| formula | case | theory | remark | quadrupolar coupling C_Q(²H) [MHz] | electric field gradient asymmetry parameter |
|---|---|---|---|---|---|
| a-InGaZnO4 | H atom (of a hydroxyl; nearest O at 0.981 and 2.00 Å; its O has Ga at 1.90 Å (which has 4 O), In at 2.17 Å (5 O)) at interstitial H (charge +1; as a hydroxyl; nearest metals Ga at 2.5 Å, Ga at 2.6 Å, In at 2.6 Å, Ga at 2.9 Å and Zn at 3.1 Å) | LAK on r2SCAN geometries | such values missed their lab check, which had only other elements; a learned potential made the glass | 0.246 | 0.13 |